| Compound | Space group | System | Functional | Remark | Result |
|---|---|---|---|---|---|
| gas-phase electron-impact dissociative ionization e + TeO₂Cl → TeOCl⁺ + O + 2e | - | - | PBE0-D3(BJ)//ωB97X-D3(BJ) | not checked against measurements | thermodynamic threshold (T = 0 K) 11.55 eV |
| CuAl(100) surface | C2/m | outer planes as cut: Al/Al/Cu/Cu at depths of 0.0/0.3/1.2/1.3 Å, axes: 12.1 × 4.1 × 6.9 Å | RPBE//rev-vdW-DF2 | not checked against measurements | electron work function 4.0 eV |
| GaN(0001) with a mixed termination of 75% Ga–NH₂ and 25% Ga–NH₃, after F replaces 8.6 × 10¹⁴ NH₂ per cm² | - | removal of one surface atom as GaF3(g), in-plane supercell area: 1.05 nm2 | HSE06//r2SCAN+rVV10 | not checked against measurements; an upper bound; the polar slab has an unscreened field | minimum removal energy over the sites sampled, any ligands coming from the surface 6.36 eV |
| amorphous InGaZnO4 of low density (5.53 g/cm³) | - | Ga atom (bonded to 4 O; 2.99 Å from the defect) at an O vacancy (charge +2; the missing O was bonded to 2 In and 1 Ga; nearest metals In at 2.5 Å, Ga at 3.0 Å, In at 3.0 Å, Zn at 3.1 Å and In at 3.3 Å) | r2SCAN | such values missed their lab check; a learned potential made the glass | gallium-71 quadrupolar coupling C_Q -27.3 MHz; EFG tensor asymmetry 0.64 |
| alpha-quartz SiO2 | P3221 | interstitial Na, net spin 1 μB at charge 0 and 0 μB at charge -1, in a metastable form at charge 0 | HISS | one charge is never the lowest (negative U); from an extrapolated curve; such barriers missed their lab check, and real ones can be far lower | classical hole-capture energy barrier from the crossing of the configuration-coordinate curves, initial charge -1 2.15 eV |
| V2N | P-31m | Al on N's site, the lowest of the inequivalent sites | optB86b-vdW on r2SCAN geometries | not checked against measurements | Al impurity formation energy, referenced to bulk Al and N₂ 7.22 eV |
| gaseous HfCl2(OtBu) | - | name: (tert-butoxo)dichlorohafnium | r2SCAN-D4//ωB97X-D3(BJ) | not checked against measurements | vertical ionisation energy (VIE) 7.29 eV; ionization energy (adiabatic) 6.92 eV; vertical EA 0.72 eV; AEA 0.74 eV; VDE of the anion 0.86 eV |
| bare Ru(0001) as against amorphous HfO₂ with 6.7 × 10¹⁴ OH/cm² | - | initial uptake of (cyclopentadienyl)tris(dimethylamido)hafnium after the inhibitor butylamine (100 Pa; a full layer wherever it stays), gas-phase precursor at a pressure of 10 Pa | transition-state theory on rev-vdW-DF2//r2SCAN+rVV10 (no better than guessing on published processes) | this method missed its lab check on sticking probabilities; first steps on ideal surfaces, not a film's selectivity; one patch of a glass that a learned potential made; this approach missed its lab check on selectivity; uptake on Ru(0001) may be too high | log10 of the ratio of the uptake rate on Ru(0001) to that on HfO₂ at 150 °C -16.8 |
| α-quartz GeO₂ | P3₁21 | N on the O site, charge +1, spin 1, about C1 symmetry, nucleus: O with 2 Ge at 1.72 to 1.77 Å, 2.79 Å from the atom with the most spin | DD-PBE0 on HSE06 geometries | a lower, rearranged state exists | ¹⁷O isotropic hyperfine coupling constant -3.62 MHz; electron–nuclear dipolar coupling constant T for ¹⁷O (A∥ = A_iso + 2T) -3.61 MHz; CQ(¹⁷O) -7.59 MHz; ∫(ρ↑ − ρ↓) dV over the atom's Voronoi cell 0.036 electrons |
| InGaZnO₄ in the R3m structure with 11.1% Ti occupancy of the Ga positions (dopant density 1.4×10²¹ cm⁻³) | - | host crystal with unmixed Ga and Zn layers at its undoped r2SCAN lattice constants, regularly spaced neutral dopants, without spin-orbit effects | TASK on r2SCAN geometries | not checked against measurements; dopant states pin the Fermi level, so the carrier count is an estimate | mean energy of the second-lowest Ti d level in the conduction band (above the valence band edge) 4.25 eV; bottom of the second-lowest Ti d level in the conduction band (above the valence band edge) 3.93 eV; top of the second-lowest Ti d level in the conduction band (above the valence band edge) 4.76 eV; filling of the second-lowest Ti d level in the conduction band 1 %; share on Ti of the second-lowest Ti d level in the conduction band 75 % |
| CH3CNHCH2 adsorbed on Ru(10-15) | - | - | RPBE//rev-vdW-DF2 | the same calculation in rev-vdW-DF2 missed its lab check | formation energy (gas-phase references: CH₄, NH₃, H₂) 3.34 eV |
| CH₃O(ads) → HCHO(ads) + H(ads) on the Ir(111) surface | - | - | harmonic transition-state theory on r2SCAN+rVV10//rev-vdW-DF2 | the same calculation in rev-vdW-DF2 missed its lab check on barriers | log10 k_fwd (s⁻¹) at 200 °C 11.0; log10 k_fwd (s⁻¹) at 300 °C 11.3; log10 k_fwd (s⁻¹) at 400 °C 11.5; log10 kb (s⁻¹ per site, unit coverages) at 300 °C 7.2 |
| gas-phase dissociative electron attachment e⁻ + Ni(EtCp)H → NiH + EtCp⁻ | - | - | PBE0-D3(BJ)//ωB97X-D3(BJ) | not checked against measurements | thermodynamic threshold (T = 0 K) 1.15 eV |
| Pca2_1 HfO₂ (100) slab in vacuum (3 cation layers) | - | bulk P ∥ c, clean slab | LDA on r2SCAN+rVV10 geometries | not checked against measurements; it may have no barrier to the lower form; only metastable | surface energy per unit area (mean of both faces) 2.6 J/m²; total energy relative to the bulk m-phase (P21/c) 1398.2 meV per cation; absolute vacuum-level difference between the two surfaces 0.00 eV |
| Mo | Im3̄m | Si solute atom at the (110) surface, unreconstructed vicinal (5 4 1̄) surface, steps along [11̄1], terrace width 11.5 Å, one Si per 8.1 Å of step length, Si substituting for a surface-layer Mo atom at the foot of the step | PBEsol | converged only to about 0.04 eV | change in work function (Φ − Φ_clean) -0.03 eV |
| clean (0001)-oriented α-Al₂O₃ surface | - | surface Al atom (bonded to 3 O, and to N of the adsorbate; 0.5 Å above the adsorbate-free surface's top heavy atom) beside the adsorbed product of the step SiMe3(NMe2) → SiMe3* + NMe2*, coverage 0.73 × 10¹⁴ cm⁻² | r2SCAN+rVV10 | the product may have lower forms | smallest bonded Al–O distance 1.75 Å; maximum Al–O bond length 1.78 Å; interatomic distance of the Al-N bond (substrate to adsorbate) 1.82 Å |
| bare W(110) | - | reaction [C7H7N]H* + HfCl4 → [C7H7N]HfCl3* + HCl at a full inhibitor layer of p-toluidine (bound by toluidine → C7H8N* + ½ H2; 2.0 per nm²), 1.48 nm² cell, gas at 10 Pa | transition-state theory on optB88-vdW//r2SCAN+rVV10 | not checked against measurements; with estimated vibrations | Arrhenius activation energy at 250 °C, relative to the adsorbed state 1.74 eV; log10[k(250 °C)/s⁻¹] for the adsorbed precursor state reacting -3.6; base-10 logarithm of the reverse rate coefficient in s⁻¹ at 250 °C 11.5; base-10 logarithm of the reactive sticking coefficient, 250 °C -9.8 |
| gas-phase reaction Ta(NtBu)H(NEtMe)2 → Ta(NtBu)(NEtMe) + HNEtMe | - | - | ωB97M-V//PBE0-D3(BJ) | not checked against measurements | reaction enthalpy at 298 K 336.6 kJ/mol; reaction free energy at 298 K and 1 bar 281 kJ/mol; reaction free energy at 500 K and 1 bar 242 kJ/mol; reaction free energy at 700 K and 1 bar 203 kJ/mol |
| P21/c monoclinic phase of Hf₀.₅Zr₀.₅O₂ with Ca dopants at 3.12% of cation sites and charge-neutralizing O vacancies at 1.56% of sites | - | coherent with the (111) plane of the polar phase at -1% biaxial strain, in its own most stable orientation, one SQS supercell (Zr₁₆Hf₁₅CaO₆₃) | r2SCAN | not checked against measurements; the monoclinic phase is strongly distorted | smallest pseudocubic lattice constant 5.076 Å; second-longest pseudocubic lattice parameter 5.180 Å; longest edge of the pseudocubic cell 5.395 Å |
| antipolar orthorhombic (Pbca) HfO2 with Al on 6.25% of the cation sites and compensating vacancies on 1.56% of the O sites | - | stress-free, one quasi-random Hf30Al2O63 cell | r2SCAN+rVV10 | not checked against measurements | smallest pseudocubic lattice constant 4.981 Å; second-longest pseudocubic lattice parameter 5.023 Å; longest edge of the pseudocubic cell 5.189 Å |
| gaseous CoCl2(SMe2) | - | - | r2SCAN-D4//PBE0-D3(BJ) | - | energy of the BS doublet above the quartet 42.8 kJ/mol |
| SrRuO₃/t-PbTiO₃ (P4mm)/SrRuO₃ (001) junction with RuO₂-terminated electrodes at zero bias (short circuit) | - | 17 cation planes thick, ending in PbO, cubic perovskite SrRuO3 strained to fit the film, abrupt single-domain model, with Sr in place of all the outermost cations at its top interface, polarized away from the top interface | PBEsol on r2SCAN+rVV10 geometries | not checked against measurements; sensitive to spin; a band edge is near the Fermi level in r2SCAN+rVV10, so carriers may spill into the film; a band edge is near the Fermi level in r2SCAN+rVV10, so carriers may spill into the film in the reference capacitor | shift in the top-electrode electron injection barrier, referenced to the stoichiometric interface 0.26 eV |
| a-SiCN:H with 21 at.% H (modeled as Si₄₆N₃₂C₂₆H₂₈) | - | reaction Si-H + HF → Si-F + H2 of one molecule with one Si-H bond, at one 1.48 Å bond picked for a low product, with the attacked Si bonded to 1 H and 3 N, and the leaving H to 1 Si, at the transition state | r2SCAN+rVV10 | the glass is a bond-switching model | Bader effective charge of the Si being attacked 3.05 e; Bader charge on the leaving H atom -0.51 e; Bader charge q of the F from the incoming molecule -0.77 e; transferred-H Bader charge 0.46 e |
| amorphous indium gallium zinc oxide with an atomic ratio of In:Ga:Zn = 2:1:2 | - | 28 Zn atoms, quenched, defect-free, sample ID 1 | r2SCAN with semicore states | such values missed their lab check; a learned potential made the glass | mean absolute ⁶⁷Zn NQCC (C_Q) over all Zn nuclei 24.8 MHz; mean abs(C_Q) of ⁶⁷Zn (21 sites, Zn–O CN = 4) 23.5 MHz; mean abs(C_Q) of ⁶⁷Zn (6 sites, Zn–O CN = 5) 23.6 MHz |